According to mBEEF, Ca3Pt2Ge3 (#11) has an electronic density of states near the Fermi level (within about 0.4 eV) of 0.472 states/eV per atom.
According to PBEsol, an A-type Y2O3(10-11) slab (#164) (film thickness 22.1 Å) has an electron affinity (EA) of 1.3 eV. Measurements on Y2O3 (Ia-3) find an electron affinity of 1.84 eV.
At the PBEsol level, a neutral O_i center in PBr5 (#57) (48 atoms per supercell) shows a maximum host-atom displacement Δr_max of 0.387 Å.
At the PBEsol level, a S_O center in beta-CeZnPO (on 1 of 8 sublattice sites) shows an electronic density of states near the Fermi level (within about 0.4 eV) of 1.607 states/eV per atom, a near-E_F spin polarization of 70.81 %, a total spin magnetic moment of the cell of 7.978 Bohr magnetons and a maximum atom-resolved spin moment of 0.797 Bohr magnetons.
At the OFR2 level, a Nb_Ta center (8-fold site) in TaMo (#139) (on 1 of 16 sublattice sites) shows an electronic density of states near the Fermi level (within about 0.4 eV) of 0.675 states/eV per atom.
At the PBEsol level, a neutral Va_V center (site 2 of 7) in V13Pd3 (#38) (32 atoms per supercell) shows an electronic density of states near the Fermi level (within about 0.4 eV) of 1.057 states/eV per atom.
At the HSE12s level, a SrIr2SnSb(100) slab (#129) (film thickness 8.8 Å) shows a work function of 3.8 eV.
At the HSE06 level, NiPSe3 (#12) (remark: not the ground state; doubtful: it includes the strain energy of another functional's geometry) shows a formation enthalpy of -0.4 eV atom⁻¹.
At the rVV10 level, TiMo2S5Se (#8) shows a V/N of 19 A^3/atom.
According to PBEsol, a CaCu2O3(100) slab (#59) (film thickness 8.1 Å) has a VBM depth below vacuum of 4.3 eV.
According to HSE12s, a BaLaCuS3(010) slab (#11) (film thickness 6.1 Å) has an electron affinity (EA) of 2.7 eV.
According to PBEsol, a neutral Va_Ba center in BaFeP (#129) (24 atoms per supercell) has an electronic density of states near the Fermi level (within about 0.4 eV) of 0.838 states/eV per atom.
At the sX-LDA level, MgAlInTe4 (#40) shows an electron band mass of 0.18 m_e.
According to HSE06, the (110) surface of La8AgCu2 (C2/m) (14.8 Å film) (remark: doubtful: it includes the strain energy of another functional's geometry) has a specific surface energy of 0.9 J/m2.
At the PBEsol level, a S_O center (site 2 of 3) in melilite-type Sr2MnGe2O7 (on 1 of 28 sublattice sites) shows a substitution energy E_sub of 2.1 eV.
At the TM level, a neutral Va_Ca center (site 2 of 3) in Ca5Y3S8 (#166) (32-atom host supercell, chemical potentials taken from the elemental phases) (remark: doubtful: it includes the strain energy of another functional's geometry) shows a defect formation energy of 2.2 eV.
According to HISS, Bi3AsSe3 (#11) has a calculated widest DOS gap near the Fermi level E_F of 0.898 eV and a calculated highest occupied to lowest unoccupied eigenvalue gap of 0.898 eV.
At the r2SCAN level, a Sc_Ta center (14-fold site) in Ta5Al3 (#69) (on 1 of 20 sublattice sites) shows a lattice parameter along the a axis of 9.636 Å, a cell length b of 9.646 Å, a c-axis length of 11.77 Å, a ⟨d⟩ from the doped site to its 14 NNs of 3.026 Å and a relative change in volume per atom of 0.837 %.
At the r2SCAN level, a neutral Na vacancy in CsNa2Bi (Pmmn) (32-atom cell) shows an average outward displacement of the defect's nearest neighbors of -0.169 Å and a maximum host-atom displacement Δr_max of 0.548 Å.
According to vdW-DF-cx, a CaLaAgTe3(010) slab (#11) (film thickness 4.3 Å) has a VBM depth below vacuum of 5.4 eV.
According to r2SCAN, a Mg2LaAu4Zn(10-10) slab (#166) (film thickness 5.2 Å) has an electronic density of states near the Fermi level (within about 0.2 eV) of 0.488 states/eV per atom.
At the r2SCAN level, a neutral O_i center in ScPdIn5 (#123) (28 atoms per supercell) shows an electronic density of states near the Fermi level (within about 0.4 eV) of 0.356 states/eV per atom.
According to HSE06, a CsNaHgF6(11-20) slab (#149) (film thickness 5.9 Å) has a calculated E_g (direct) of 0.187 eV.
According to PBEsol, Hf4BiAsP2 (P-6m2) (remark: without LO-TO splitting) has a top zone-centre optical mode of 389 cm^-1.